Formula, Space group, Case, Method, Remark, Result
trigonal Al1 Ga1 In1 N3, P3m1, ε_biax = +0.75% in the (11-20) plane, PBE, -, strain-induced change in total energy 1.531 meV atom⁻¹; mean in-plane normal stress in the tension-positive convention 3.256 GPa
orthorhombic As2 Ta1 W1, Pmm2, "-3.6% equibiaxial strain in (100), other strain components zero", PET-OMat-S (machine-learned potential), -, strain-induced change in total energy 71.20 meV atom⁻¹; mean in-plane normal stress in the tension-positive convention -20.44 GPa
tetragonal ordered InP₀.₈Sb₀.₂, I-4m2, uniaxial strain ∥ [100]: +2%, GFN1-xTB (tight binding), -, strain-induced change in total energy 2.066 meV atom⁻¹; axial stress under uniaxial loading (tensile positive) 1.199 GPa
GaAlNAs, P3m1, +3% uniaxial strain along [1-100], PET-OMat-S (machine-learned potential), -, strain-induced change in total energy 4.488 meV atom⁻¹; axial stress under uniaxial loading (tensile positive) 2.585 GPa
orthorhombic Sn1 Ti3, Cmcm, ε_biax = +1% in the (010) plane, MACE-MPA-0 (machine-learned potential), -, strain-induced change in total energy 0.843 meV atom⁻¹; mean in-plane normal stress in the tension-positive convention 0.680 GPa
CuZnSe2, R3m, "+2% biaxial strain in the (0001) plane, other dimensions held", PET-OMat-S (machine-learned potential), -, strain-induced change in total energy 7.518 meV atom⁻¹; mean in-plane normal stress in the tension-positive convention 2.602 GPa
Mg3CTe, Pm-3m, -2.4% biaxial strain in the (001) plane, SevenNet-l3i5 (machine-learned potential), -, strain-induced change in total energy 10.73 meV atom⁻¹; mean in-plane normal stress in the tension-positive convention -4.066 GPa
rock-salt zirconium nitride, Fm-3m, uniaxial strain ∥ [001]: +1%, PET-MAD-S 1.6 (machine-learned potential), -, strain-induced change in total energy 1.585 meV atom⁻¹; axial stress under uniaxial loading (tensile positive) 4.193 GPa
monoclinic ordered Sn₀.₅Si₀.₅O₂, C2, uniaxial strain ∥ [010]: -0.75%, PBEsol, -, strain-induced change in total energy 0.159 meV atom⁻¹; axial stress under uniaxial loading (tensile positive) -0.239 GPa
otavite (CdCO3), R-3c, -3.6% biaxial strain in the (10-10) plane, r2SCAN, -, strain-induced change in total energy 12.75 meV atom⁻¹; mean in-plane normal stress in the tension-positive convention -4.984 GPa
monoclinic Ge1 Ir1 Pt1 Si1, Pm, ε_biax = +2.4% in the (001) plane, PET-OMAD-S (machine-learned potential), -, strain-induced change in total energy 15.23 meV atom⁻¹; mean in-plane normal stress in the tension-positive convention 6.402 GPa
willemite-II silicon nitride, I-43d, uniaxial strain ∥ [111]: -1%, PBEsol, -, strain-induced change in total energy 1.504 meV atom⁻¹; axial stress under uniaxial loading (tensile positive) -5.048 GPa
alpha-MnS, Fm-3m, "+2.4% biaxial strain in the (001) plane, other dimensions held", MACE-MPA-0 (machine-learned potential), not the ground state, strain-induced change in total energy 6.827 meV atom⁻¹; mean in-plane normal stress in the tension-positive convention 2.463 GPa
rhombohedral Al1 Ga1 In2 O6, R3, ε_biax = +0.8% in the (0001) plane, PBE, -, strain-induced change in total energy 1.693 meV atom⁻¹; mean in-plane normal stress in the tension-positive convention 3.232 GPa
rhombohedral As1 In2 N1, R3m, ε_biax = +1.5% in the (11-20) plane, PET-MAD-S 1.6 (machine-learned potential), -, strain-induced change in total energy 4.622 meV atom⁻¹; mean in-plane normal stress in the tension-positive convention 2.192 GPa
orthorhombic ordered Ge₀.₂₅Si₀.₇₅O₂, Cmmm, "+3% equibiaxial strain in (001), other strain components zero", PBEsol, doubtful, strain-induced change in total energy 22.02 meV atom⁻¹